Calculated properties

When amorphous Ni50B40Ta10 is calculated with r2SCAN (remark: a learned potential made the glass), the cv (harmonic, 500 K) is 0.439 J/(g K) and the cv (harmonic, 600 K) is 0.451 J/(g K).

When a-As5Te45Se50 is calculated with r2SCAN+rVV10 (remark: a learned potential made the glass), the cv (harmonic, 100 K) is 0.197 J/(g K), the cv (harmonic, 150 K) is 0.221 J/(g K), the cv (harmonic, 200 K) is 0.232 J/(g K), the cv (harmonic, 250 K) is 0.237 J/(g K), the cv (harmonic, 300 K) is 0.240 J/(g K) and the cv (harmonic, 400 K) is 0.243 J/(g K).

When amorphous Hf67Zr25Al8 oxide is calculated with r2SCAN+rVV10 (remark: a learned potential made the glass), the cv (harmonic, 100 K) is 0.127 J/(g K), the cv (harmonic, 150 K) is 0.193 J/(g K), the cv (harmonic, 200 K) is 0.246 J/(g K), the cv (harmonic, 250 K) is 0.285 J/(g K), the cv (harmonic, 300 K) is 0.315 J/(g K) and the cv (harmonic, 400 K) is 0.352 J/(g K).

When a-In18Ge31Te10S41 is calculated with r2SCAN+rVV10 (remark: a learned potential made the glass), the cv (harmonic, 500 K) is 0.352 J/(g K) and the cv (harmonic, 600 K) is 0.355 J/(g K).

When a-Ge42Sb24Te11Se23 is calculated with r2SCAN+rVV10 (remark: a learned potential made the glass), the cv (harmonic, 500 K) is 0.267 J/(g K) and the cv (harmonic, 600 K) is 0.268 J/(g K).

We ran r2SCAN+rVV10 on a-Si63C10N27 (2.537 g/cm3) (remark: a learned potential made the glass) and found that its cv (harmonic, 100 K) is 0.225 J/(g K), its cv (harmonic, 150 K) is 0.391 J/(g K), its cv (harmonic, 200 K) is 0.530 J/(g K), its cv (harmonic, 250 K) is 0.641 J/(g K), its cv (harmonic, 300 K) is 0.728 J/(g K) and its cv (harmonic, 400 K) is 0.847 J/(g K).

When a-Sb30Te70 is calculated with r2SCAN+rVV10 (remark: a learned potential made the glass), the cv (harmonic, 100 K) is 0.169 J/(g K), the cv (harmonic, 150 K) is 0.184 J/(g K), the cv (harmonic, 200 K) is 0.190 J/(g K), the cv (harmonic, 250 K) is 0.193 J/(g K), the cv (harmonic, 300 K) is 0.194 J/(g K) and the cv (harmonic, 400 K) is 0.196 J/(g K).

We ran r2SCAN+rVV10 on amorphous 85.1HfO2·10.3Al2O3·4.6La2O3 (remark: a learned potential made the glass) and found that its cv (harmonic, 500 K) is 0.357 J/(g K) and its cv (harmonic, 600 K) is 0.369 J/(g K).

When a-As10Sb24Te58Se8 is calculated with r2SCAN+rVV10 (remark: a learned potential made the glass), the cv (harmonic, 500 K) is 0.211 J/(g K) and the cv (harmonic, 600 K) is 0.212 J/(g K).

When amorphous Ta43Al23Zr18Hf16 oxide is calculated with r2SCAN+rVV10 (remark: a learned potential made the glass), the cv (harmonic, 500 K) is 0.416 J/(g K) and the cv (harmonic, 600 K) is 0.432 J/(g K).

We ran r2SCAN+rVV10 on a-Ge39Sb23S38 (remark: a learned potential made the glass) and found that its cv (harmonic, 500 K) is 0.354 J/(g K) and its cv (harmonic, 600 K) is 0.357 J/(g K).

We ran r2SCAN+rVV10 on amorphous Zr67Ti25Ta8 oxide (remark: a learned potential made the glass) and found that its cv (harmonic, 100 K) is 0.176 J/(g K), its cv (harmonic, 150 K) is 0.281 J/(g K), its cv (harmonic, 200 K) is 0.365 J/(g K), its cv (harmonic, 250 K) is 0.426 J/(g K), its cv (harmonic, 300 K) is 0.471 J/(g K) and its cv (harmonic, 400 K) is 0.528 J/(g K).

When amorphous Sn60In20W20 oxide is calculated with r2SCAN+rVV10 (remark: a learned potential made the glass), the cv (harmonic, 100 K) is 0.151 J/(g K), the cv (harmonic, 150 K) is 0.223 J/(g K), the cv (harmonic, 200 K) is 0.278 J/(g K), the cv (harmonic, 250 K) is 0.321 J/(g K), the cv (harmonic, 300 K) is 0.352 J/(g K) and the cv (harmonic, 400 K) is 0.393 J/(g K).

We ran r2SCAN+rVV10 on amorphous B51Si49 oxynitride with 30% N (remark: a learned potential made the glass) and found that its cv (harmonic, 500 K) is 1.08 J/(g K) and its cv (harmonic, 600 K) is 1.17 J/(g K).

We ran r2SCAN on amorphous Co86Hf14 (remark: a learned potential made the glass) and found that its cv (harmonic, 500 K) is 0.321 J/(g K) and its cv (harmonic, 600 K) is 0.324 J/(g K).

We ran r2SCAN+rVV10 on amorphous In72Sn28 oxide (remark: a learned potential made the glass) and found that its cv (harmonic, 100 K) is 0.160 J/(g K), its cv (harmonic, 150 K) is 0.235 J/(g K), its cv (harmonic, 200 K) is 0.291 J/(g K), its cv (harmonic, 250 K) is 0.333 J/(g K), its cv (harmonic, 300 K) is 0.363 J/(g K) and its cv (harmonic, 400 K) is 0.399 J/(g K).

We ran r2SCAN on Zr50Pt35P15 metallic glass (remark: a learned potential made the glass) and found that its cv (harmonic, 100 K) is 0.143 J/(g K), its cv (harmonic, 150 K) is 0.173 J/(g K), its cv (harmonic, 200 K) is 0.187 J/(g K), its cv (harmonic, 250 K) is 0.195 J/(g K), its cv (harmonic, 300 K) is 0.199 J/(g K) and its cv (harmonic, 400 K) is 0.204 J/(g K).

We ran r2SCAN on amorphous Fe66Co24B10 (remark: a learned potential made the glass) and found that its cv (harmonic, 500 K) is 0.458 J/(g K) and its cv (harmonic, 600 K) is 0.464 J/(g K).

When amorphous 55La2O3·45ZrO2 is calculated with r2SCAN+rVV10 (remark: a learned potential made the glass), the cv (harmonic, 500 K) is 0.405 J/(g K) and the cv (harmonic, 600 K) is 0.413 J/(g K).

When a-Ge7As25Sb6Te62 is calculated with r2SCAN+rVV10 (remark: a learned potential made the glass), the cv (harmonic, 100 K) is 0.180 J/(g K), the cv (harmonic, 150 K) is 0.202 J/(g K), the cv (harmonic, 200 K) is 0.212 J/(g K), the cv (harmonic, 250 K) is 0.217 J/(g K), the cv (harmonic, 300 K) is 0.220 J/(g K) and the cv (harmonic, 400 K) is 0.222 J/(g K).

When amorphous 46.1HfO2·28.3BaO·20.9SiO2·4.7Al2O3 is calculated with r2SCAN+rVV10 (remark: a learned potential made the glass), the cv (harmonic, 100 K) is 0.151 J/(g K), the cv (harmonic, 150 K) is 0.213 J/(g K), the cv (harmonic, 200 K) is 0.262 J/(g K), the cv (harmonic, 250 K) is 0.299 J/(g K), the cv (harmonic, 300 K) is 0.328 J/(g K) and the cv (harmonic, 400 K) is 0.366 J/(g K).

When amorphous 61.3Ta2O5·22.6TiO2·16.1SiO2 is calculated with r2SCAN+rVV10 (remark: a learned potential made the glass), the cv (harmonic, 500 K) is 0.396 J/(g K) and the cv (harmonic, 600 K) is 0.412 J/(g K).

We ran r2SCAN+rVV10 on amorphous Ge16Se62Te22 (remark: a learned potential made the glass) and found that its cv (harmonic, 500 K) is 0.277 J/(g K) and its cv (harmonic, 600 K) is 0.278 J/(g K).

When a-As19Te8S73 is calculated with r2SCAN+rVV10 (remark: a learned potential made the glass), the cv (harmonic, 100 K) is 0.294 J/(g K), the cv (harmonic, 150 K) is 0.372 J/(g K), the cv (harmonic, 200 K) is 0.420 J/(g K), the cv (harmonic, 250 K) is 0.449 J/(g K), the cv (harmonic, 300 K) is 0.468 J/(g K) and the cv (harmonic, 400 K) is 0.490 J/(g K).